formula, symmetry, method, result
Co1 Pt2 Sc3, "P4/mmm, #123", SCAN, density of states within about 0.2 eV of the Fermi level 0.388 states/eV per atom; spin polarisation near the Fermi level 29.57 %; largest spin moment on one atom 1.406 μB
Cu1 Pt5, "Amm2, #38", HSE, theoretical band gap 0.00 eV